formula  space group  system  measured  functional  remark  result
tin platinum sulfide SnPtS4  P-3m1, #164  -  -  r2SCAN+D3(BJ)  -  cell length a 3.600 Å; lattice parameter c 22.08 Å
Pd-Cu-Zn compound PdCu5Zn6  Cmmm, #65  (010) face, 17.2 Å slab  -  r2SCAN  -  nearest-neighbor distance averaged over all atoms 2.544 Å; film thickness measured between the outermost atomic centers 15.46 Å; shortest nearest-neighbor distance 2.488 Å
potassium lithium copper bromide KLiCu2Br4  I222, #23  (001) face, 8.3 Å slab  -  vdW-DF3-opt2  doubtful: it includes the strain energy of another functional's geometry  surface energy γ 0.17 J m-2
Ta4CoP  I422  -  -  PBEsol+DMFT  -  maximum dynamically screened moment of a d shell in the paramagnetic state 0.116 Bohr magnetons; largest instantaneous d-shell magnetic moment 1.460 Bohr magnetons
Ba6Au3Sb2As  Immm  -  -  PET-OMat-S (machine-learned potential)  -  Voigt–Reuss–Hill shear modulus 14.75 GPa; polycrystalline Young's modulus (Hill) 38.23 GPa; maximum phonon frequency at Γ (simulation cell) 106.2 cm^-1; energy of mixing ΔE_mix (reference states: Ba2AuSb and Ba2AuAs, both in space group Fm-3m) 0.149 meV per atom; VRH Poisson's ratio 0.296; longitudinal wave velocity of the polycrystalline aggregate 2.725 km/s
rhombohedral Sb2Te3  -  Bi replacing Sb (BiSb), site fraction 1/14  undoped Sb2Te3 (R-3m): band gap = 0.3 eV (300 K)  PBE0  -  calculated largest spacing between adjacent energy levels near the Fermi level 0.946 eV; calculated electronic gap between occupied and empty levels 0.946 eV
Mo3Al8  C2/m  -  -  optB88-vdW  -  DOS near EF (about ±0.4 eV) 0.194 states/eV per atom
Cd3Hg2SeTe4  R3m, #160  -  -  HSE06  -  calculated bandgap energy 0.60 eV
Rh-Au-Zn compound RhAu2Zn3  P4/mmm, #123  -  -  r2SCAN+SOC  -  DOS near EF (about ±0.4 eV) 0.255 states/eV per atom
MgCo  Fd-3m  -  -  r2SCAN  doubtful  formation energy 0.03 eV per atom
W-Pd-Ag compound WPd2Ag  P4/mmm, #123  (110) face, 7.9 Å slab  -  r2SCAN+D3(BJ)-ATM  -  work function 4.48 eV
TiTa4Mo5  P4/mmm  -  -  PET-OMAD-S (machine-learned potential)  -  formation energy -0.14 eV per atom
Ti4N3  Cmmm  Sn substituting for Ti (5-fold site), 1 in 16  -  r2SCAN  -  DOS near EF (about ±0.4 eV) 0.499 states/eV per atom
In2Ga3Sb5  I-4m2  neutral Ga vacancy (site 2 of 2), 30-atom cell, from the pure elements  -  PET-MAD-S 1.6+D3(BJ) (machine-learned potential)  -  defect formation enthalpy ΔHf 2.62 eV
HfSe3Te3Zr2  P3m1, #156  -  -  MS1  -  DOS near EF (about ±0.4 eV) 0.230 states/eV per atom
Co-Pt-Cu compound CoPt2Cu  R3m, #160  (11-20) face, 8.0 Å slab  -  r2SCAN  -  surface energy γ 2.06 J m-2
Ru-Ir-Co compound Ru2Ir3Co2  C2/m, #12  (100) face, 4.3 Å slab  -  PBEsol  -  work function 4.89 eV
Mg2Zn5Te7  Imm2  neutral Mg-on-Te antisite (site 4 of 4), 28-atom cell  -  optB86b-vdW  -  calculated largest spacing between adjacent energy levels near the Fermi level 0.750 eV; calculated electronic gap between occupied and empty levels 0.750 eV
Mg-Y-Pd compound Mg3YPd4  P4/mmm, #123  neutral Y vacancy defect (VY), 32-atom simulation cell, with respect to the elemental phases  -  PBEsol  -  defect formation enthalpy ΔHf 3.09 eV
strontium calcium oxide Sr3CaO4  Pm-3m, #221  neutral O vacancy defect (VO) (next to 2 Ca and 4 Sr), 32-atom simulation cell, with respect to the elemental phases  -  PBEsol  -  defect formation enthalpy ΔHf 6.45 eV
BSb2Ti6  P-62m, #189  Mo replacing Ti (MoTi) (14-fold site), site fraction 1/18  -  r2SCAN  -  cell length a 7.008 Å; lattice parameter c 3.522 Å; mean distance between the dopant and its 2 nearest neighbours 2.369 Å; volume change per atom -0.294 %
MoRh4Pt4  I4/mmm  (100) surface, 16.3 Å film  -  MS-B86bl  -  work function 4.98 eV
strontium technetium oxide Sr2TcO4  -  (001) slab, thickness ≈ 13 Å, Ba substituted for the outermost Sr  -  r2SCAN  -  DOS near EF (about ±0.2 eV) 0.301 states/eV per atom
La-Cu-Ga-Sn compound LaCu2GaSn  P4/nmm, #129  (100) face, 6.6 Å slab  -  SevenNet-0 (machine-learned potential)  doubtful: the cells may differ in a second way, such as a distortion that only some of them made, so their differences needn't come from the stated change  surface energy γ 0.88 J m-2
magnesium antimonide Mg7Sb  P-6m2, #187  -  -  OFR2  doubtful  DOS near EF (about ±0.4 eV) 0.424 states/eV per atom
yttrium gold copper silicide Y2AuCuSi2  P-6m2, #187  (11-20) face, 6.3 Å slab  -  r2SCAN  -  surface energy γ 1.62 J m-2
Ru-Ni-Cu-Al compound Ru2NiCuAl2  P4mm, #99  -  -  HSE06  -  DOS near EF (about ±0.4 eV) 0.616 states/eV per atom
La-Ag-Cu compound La2Ag3Cu2  C2/m, #12  In replacing Ag (InAg) (11-fold site), site fraction 1/12  -  r2SCAN+SOC  doubtful: it includes the strain energy of another functional's geometry  substitution energy E_sub -0.40 eV
β-CNb2  P-31m, #162  -  -  HISS  -  DOS near EF (about ±0.2 eV) 0.299 states/eV per atom
AgS2Sb (010)  Pnma, #62  9.6 Å slab  -  PET-OMat-S (machine-learned potential)  -  surface energy γ 0.16 J m-2
Ti-Nb-Sn compound TiNb2Sn  F-43m, #216  (110) face, 4.6 Å slab  -  WC  -  work function 4.05 eV
TiGeSe6  P-1  Zr substituting for Ti, 1 in 4  -  M05-2X  -  calculated largest spacing between adjacent energy levels near the Fermi level 2.874 eV; calculated electronic gap between occupied and empty levels 2.874 eV